Simulation summary

Task: estimate the r2SCAN+rVV10 result for ferrous selenide in Cmme, No. 67 (ε_[010] = -1.5%, uniaxial).
Answer: density of states within about 0.4 eV of the Fermi level 0.421 states/eV per atom and largest spin moment on one atom 2.622 μB